Calculated properties

According to DFT (PBE), ZrVC2 (space group #123) has a formation energy of -0.49 eV/atom.
At the r2SCAN meta-GGA level, TiWN (space group #156) shows a formation energy of -0.85 eV/atom.
According to DFT (PBE), SnGeO4 (space group #65) has a formation energy of -1.42 eV/atom.
At the DFT (PBE) level, 211 MAX phase Ti2AlC shows a formation energy of -0.74 eV/atom.